{"formula": "cesium auride", "sg": "Pm-3m", "case": "-1.2% uniaxial strain along [001]", "xc": "GGA-PBEsol", "D_calc [g/cm3]": 7.592, "mean nearest-neighbour (NN) spacing [angstrom]": 3.606, "shortest center-to-vertex distance in the Au coordination polyhedron [angstrom]": 3.606, "longest Au–neighbour distance in the first coordination sphere [angstrom]": 3.606, "strain averaged over the two transverse directions [%]": 0.406, "observed": "unstrained CsAu (CsCl type, Pm-3m): density 7.065 g/cm³"}
{"formula": "rubidium hexafluorosilicate", "sg": "Fm-3m", "xc": "r²SCAN", "D_calc [g/cm3]": 3.526, "mean nearest-neighbour (NN) spacing [angstrom]": 1.989, "lattice parameter along the a axis [angstrom]": 8.386, "average distance from the Rb site to its 12 nearest neighbors [angstrom]": 2.991, "observed": "density 3.332 g/cm³, a = 8.47 Å (J1_1 (K2PtCl6 type), diffraction)"}
{"formula": "perovskite potassium magnesium fluoride", "sg": "Pm-3m", "case": "+2.4% biaxial strain in the (001) plane", "xc": "GGA-PBEsol", "D_calc [g/cm3]": 3.036, "mean nearest-neighbour (NN) spacing [angstrom]": 2.174, "shortest center-to-vertex distance in the Mg coordination polyhedron [angstrom]": 1.971, "longest Mg–neighbour distance in the first coordination sphere [angstrom]": 2.044, "strain along the (001) plane normal [%]": -1.256, "observed": "unstrained KMgF3 (perovskite, Pm-3m): density 3.151 g/cm³ (single crystal, 298 K, bulk density)"}
{"formula": "Ta3Nb", "sg": "Fm-3m", "xc": "GGA-PBEsol", "D_calc [g/cm3]": 14.98, "mean nearest-neighbour (NN) spacing [angstrom]": 2.839, "lattice parameter along the a axis [angstrom]": 6.557, "average distance from Nb to its 8 nearest neighbors [angstrom]": 2.839, "average distance from Ta to its 8 nearest neighbors [angstrom]": 2.839}